Computed values

[MACE-MPA-0 (machine-learned potential)] orthorhombic CsRbTl₂BrCl₅ (No. 44) (remark: doubtful: the cell and its end members may not have kept one structure): energy relative to the composition-weighted average of Cs₂Tl₂BrCl₅ and Rb₂Tl₂BrCl₅ in their I4mm forms = -0.367 meV atom⁻¹